Computed values

Compound; Space group; System; Functional; Remark; Result
MgAl₃B₈; C2/m, No. 12; -; optB88-vdW; doubtful; density of states within about 0.4 eV of the Fermi level 0.107 states/eV per atom
Be₂TaVGa₂; P6̄m2, No. 187; -; MACE-MPA-0 (machine-learned potential); -; "shear modulus (Hill average) 101.6 GPa; Young's modulus (Hill average) 251.2 GPa; elastic constant C11 297.7 GPa; elastic constant C12 75.86 GPa; elastic constant C13 123.3 GPa; elastic constant C33 199.6 GPa"
Pd₂InBi; Pmn2₁, No. 31; on the lattice of Pd2InSb; DFT (LDA); -; theoretical band gap 0.0 eV
SiGe; Pm; -3% uniaxial strain along [001], other dimensions held; Tersoff (force field); -; lowest optical phonon at the zone centre (negative if imaginary) 111.8 cm⁻¹
Cd2AsPTe6; Cm; +0.75% uniaxial strain along [010]; rev-vdW-DF2; doubtful: the gap is so narrow that the bands may be crossed or inverted; theoretical smallest direct gap 0.250 eV
Al₈P₂Bi₃Sb₃; P3m1, No. 156; -; DFT-PBE; -; energy of formation -0.1 eV per atom
Ge₁₃Si; R3m, No. 160; +3% biaxial strain in the (10-10) plane, other dimensions held; Tersoff (force field); -; "energy relative to the unstrained cell 22.89 meV/atom; mean in-plane stress, positive in tension 5.096 GPa"
PdSi; Cmmm, No. 65; on the lattice of TiSi; DFT-PBEsol; -; density of states within about 0.2 eV of the Fermi level 0.460 states/eV per atom